Simulation summary

DFT (PBEsol) run on WSi (space group P-6m2) (remark: without LO-TO splitting) finished: highest zone-center phonon = 412 cm⁻¹